| Formula | Space group | System | Functional | Remark | Polycrystalline longitudinal elastic wave velocity vl [km s⁻¹] | Speed of sound (shear waves, polycrystal) [km s⁻¹] | Debye temperature from elastic constants [K] | measured |
|---|---|---|---|---|---|---|---|---|
| PbNbO₃ | Pm3̄m, #221 | - | MACE-MPA-0 (machine-learned potential) | - | 5.357 | 2.370 | 330.9 | - |
| LiTiAg₂ | Fm3̄m, #225 | - | PET-OMAD-S (machine-learned potential) | - | 4.176 | 1.975 | 263.5 | - |
| 6H-SiC | P63mc | started as P63mc (form 2) | rev-vdW-DF2 | - | 12.08 | 7.670 | 1149 | longitudinal speed of sound 13260 m/s, or 13.26 km/s (6H, 300 K), Debye temperature 1200 K (6H, 300 K); SiC (phase not stated): transverse speed of sound 7.2 km/s (ceramic, armour-grade tile, density 3.155 g/cm3, ultrasonic) |
| ScRh | Pm-3m | on the lattice of YRh | PET-OMat-S (machine-learned potential) | - | 4.146 | 2.365 | 287.2 | unstrained ScRh (CsCl type, Pm-3m): Debye temperature 409 K (calorimetric, extrapolated to 0 K) |
| δ-TiH2 | Fm-3m | - | PET-MAD-S 1.6 (machine-learned potential) | doubtful: the cell is unstable against strain in DFT | 6.256 | 2.551 | 444.8 | - |
| cubic LaAlO3 | Pm-3m | - | SevenNet-l3i5 (machine-learned potential) | - | 7.359 | 4.202 | 623.9 | - |
| Ta₆GaPb | Pm3̄, #200 | - | PET-OMat-S (machine-learned potential) | - | 3.805 | 1.549 | 197.4 | - |
| SnNbO₃ | Pm3̄m, #221 | - | MACE-MPA-0 (machine-learned potential) | - | 6.368 | 2.694 | 376.6 | - |
| Na₂NiF₆ | Fm3̄m, #225 | - | CHGNet 0.3.0 (machine-learned potential) | - | 4.085 | 1.993 | 288.4 | - |
| Ba | Im-3m | - | PET-OMAD-S (machine-learned potential) | - | 1.926 | 1.177 | 99.75 | longitudinal speed of sound 2080 m/s, or 2.08 km/s (bcc, 293 K), transverse speed of sound 1160 m/s (295 K), Debye temperature 110 K (low temperature) |
| rock-salt InN | Fm3̄m, #225 | fixed ScN cell | PET-OMat-S (machine-learned potential) | - | 6.707 | 3.584 | 527.6 | unstrained InN (P63mc): Debye temperature 660 K (298 K) |
| K₂SbNbO₆ | Fm3̄m, #225 | - | MACE-MPA-0 (machine-learned potential) | - | 7.723 | 4.698 | 655.3 | - |
| NbC | F4̄3m, #216 | - | SevenNet-0 (machine-learned potential) | - | 6.548 | 2.545 | 353.3 | NbC (Fm-3m): Debye temperature 761 K (calorimetric, per gram-atom of alloy, low-temperature heat capacity) |
| YAl₂ | Fd3̄m, #227 | - | PET-OMAD-S (machine-learned potential) | - | 6.101 | 3.737 | 454.2 | Debye temperature 289 K (MgCu2 type, from Bloch-Grüneisen fit to resistivity, Bloch-Grüneisen resistivity fit) |
| c-Si | - | - | GFN1-xTB (tight binding) | - | 8.319 | 4.712 | 556.9 | longitudinal speed of sound 9 km/s (anisotropic), transverse speed of sound 5.34 km/s, Debye temperature 658 K (diamond, below 4 K) |
| ordered GeSe₀.₇₅S₀.₂₅ | Pm3̄m, #221 | - | rSCAN | - | 4.945 | 3.061 | 360.9 | - |
| NaNi₄Sb₁₂ | Im3̄, #204 | - | PET-OMat-S (machine-learned potential) | - | 4.001 | 2.036 | 237.0 | - |
| rock-salt SrS | Fm3̄m, #225 | - | SevenNet-l3i5 (machine-learned potential) | - | 4.818 | 2.716 | 296.8 | - |
| kappa-Fe3AlC | Pm-3m | - | PET-OMat-S (machine-learned potential) | - | 7.707 | 4.458 | 674.6 | - |
| fcc Cu | - | - | LDA | doubtful | 5.376 | 2.578 | 389.2 | longitudinal speed of sound 5010 m/s (298 K, rolled), transverse speed of sound 2.27 km/s (298 K), Debye temperature 315 K (3-layer polytype, calorimetric, Debye curve matched to heat capacity at half of 3R) |
| ScAuAl | F4̄3m, #216 | - | MACE-MPA-0 (machine-learned potential) | - | 3.709 | 1.736 | 210.2 | - |
| GaSb | F4̄3m, #216 | fixed InSb cell | PBEsol | - | 3.166 | 2.184 | 217.1 | unstrained GaSb (zincblende, F-43m): Debye temperature 266 K (300 K) |
| Nb | Im-3m | - | GFN1-xTB (tight binding) | - | 4.250 | 2.046 | 256.4 | longitudinal speed of sound 4900 m/s (bcc), transverse speed of sound 2100 m/s (bcc), Debye temperature 276 K (bcc) |
| FeCo₃ | Pm3̄m, #221 | - | PET-OMat-S (machine-learned potential) | - | 5.705 | 2.952 | 441.6 | - |
| fcc Ti | - | - | PBE | - | 5.885 | 2.857 | 369.2 | Ti (P63/mmc): transverse speed of sound 3000 m/s (mean value), Debye temperature 430 K (approximate); Ti (phase not stated): longitudinal speed of sound 6070 m/s, or 6.07 km/s (polycrystal, 293 K, isotropic, unbounded solid) |
| CsMoF3 | Pm-3m | - | PBEsol | - | 4.506 | 2.031 | 272.4 | - |
| MnCo₃ | Pm3̄m, #221 | - | SevenNet-0 (machine-learned potential) | - | 4.596 | 2.570 | 388.7 | - |
| pyrite-type HInO₂ | - | - | PET-OMat-S+D3(BJ) (machine-learned potential) | - | 6.172 | 3.177 | 497.9 | - |
| CdO | Fm3̄m, #225 | - | PW91 | - | 5.093 | 2.595 | 362.9 | Debye temperature 450 K |
| Al | Fm3̄m, #225 | - | PBEsol | - | 6.850 | 3.563 | 468.7 | longitudinal speed of sound 6.32 km/s (at 5 MHz), transverse speed of sound 3.13 km/s (at 5 MHz), Debye temperature 428 K (referred to 0 K) |
| cubic Laves phase HfNi₂ | - | - | PET-OMat-S (machine-learned potential) | - | 4.725 | 2.418 | 337.0 | - |
| NaCl-type SnTe | - | - | TPSS | - | 3.554 | 2.102 | 217.1 | longitudinal speed of sound 3250 m/s (ultrasonic pulse echo), transverse speed of sound 1750 m/s (ultrasonic pulse echo), Debye temperature 170.5 K (NaCl type, 4.5e+20 carriers per cm³, from elastic constants) |